First-principles data

A neutral Au vacancy defect in Ba2Au (I4/mmm, no. 139) (Ba-rich case, periodic cell with 27 atoms) was studied in GGA-PBEsol, where its E_f equals 0.19 eV.
A neutral Ca vacancy defect in CaSn2S5 (Pmmn, no. 59) (32-atom simulation cell, with respect to the elemental phases) was studied in rVV10, where its E_f equals 6.50 eV.
Within DFT-LDA, a neutral Al vacancy defect (next to 6 Al, 4 Ir and 4 Pt) in Ir2PtNiAl4 (P4mm, no. 99) (32-atom simulation cell, with respect to the elemental phases) (remark: doubtful: it includes the strain energy of another functional's geometry) is found to have an E_f of 2.34 eV.
A neutral Y vacancy defect in YCu6O8 (Fm-3m, no. 225) (60-atom simulation cell, with respect to the elemental phases) was studied in DFT-LDA (remark: doubtful: it includes the strain energy of another functional's geometry), where its E_f equals 12.66 eV.
Within GGA-PBEsol, a neutral La antisite on the Mn site (site 1 of 3) in La2CuMn3Ge4 (P-4m2, no. 115) (30-atom simulation cell, with respect to the elemental phases) is found to have an E_f of 1.89 eV.
A neutral Y interstitial in Y3Sc3In2N8 (Pm) (32-atom cell, from the pure elements) was studied in SOGGA11 (remark: doubtful: it includes the strain energy of another functional's geometry), where its E_f equals 8.37 eV.
A neutral Si vacancy defect in Fe6BSi2 (P31m, no. 157) (27-atom simulation cell, with respect to the elemental phases) was studied in MACE-MPA-0 (machine-learned potential), where its E_f equals 2.21 eV.
A neutral Ta antisite on the Al site (next to 8 Ru) in Ta2Ru3IrAl2 (P4mm, no. 99) (32-atom simulation cell, with respect to the elemental phases) was studied in GGA-PBEsol, where its E_f equals 1.24 eV.
A neutral Ag antisite on the Pd site in CaPd2Ag4 (I4/mmm, no. 139) (28-atom simulation cell, with respect to the elemental phases) was studied in GGA-PBEsol, where its E_f equals 0.24 eV.
Within r2SCAN+SOC, a neutral Hf vacancy defect in HfZr5N6 (P-6m2, no. 187) (48-atom simulation cell, with respect to the elemental phases) (remark: doubtful: it includes the strain energy of another functional's geometry) is found to have an E_f of 4.10 eV.
A neutral W antisite on the Ti site (6-fold site) in Ti2W2C3 (R3m, no. 160) (28-atom simulation cell, with respect to the elemental phases) was studied in r2SCAN+D3(BJ)-ATM+SOC, where its E_f equals 1.74 eV.
Within r²SCAN, a neutral Sb vacancy defect (next to 5 La and 1 Y) in La3YSb4 (Cmmm, no. 65) (32-atom simulation cell, with respect to the elemental phases) is found to have an E_f of 3.49 eV.
A neutral Au antisite on the In site (site 5 of 6) in AgIn6Au5Sn3 (P1, no. 1) (30-atom simulation cell, with respect to the elemental phases) was studied in optB88-vdW (remark: doubtful: it includes the strain energy of another functional's geometry), where its E_f equals 0.51 eV.
Within SevenNet-l3i5 (machine-learned potential), a neutral Ca vacancy defect in Ca2MgZnBi4 (I-4m2, no. 119) (32-atom simulation cell, with respect to the elemental phases) is found to have an E_f of 1.95 eV.
A neutral O vacancy defect (site 1 of 6) in Mg2CuTeO6 (P1, no. 1) (30-atom simulation cell, with respect to the elemental phases) was studied in HSE (remark: doubtful: it includes the strain energy of another functional's geometry), where its E_f equals 2.79 eV.
A neutral Ge antisite on the Mg site in MgLa2Ge2 (P4/mbm, no. 127) (30-atom simulation cell, with respect to the elemental phases) was studied in HSE (remark: doubtful: it includes the strain energy of another functional's geometry), where its E_f equals 0.50 eV.